First-principles data

C on O's site next to F on O's site in alpha-quartz SiO2 (space group P3221) was studied in HSE (remark: the host may rearrange around C_O–F_O(+3); C_O–F_O(+3) may not be converged; shallow levels aren't counted), where its most positive stable net charge equals 3 e.
K vacancy in KAgHfTe2Se (space group P21/m) was studied in r2SCAN+rVV10 with HSE06 band edges, where its (-/0) charge transition level above the VBM equals 0.03 eV and its (-/0) charge transition level below the CBM equals 0.59 eV.